r2SCAN run on rhombohedral NaMgScTeSe₂ (space group No. 166) finished: net magnetic moment = 0.0 μB per atom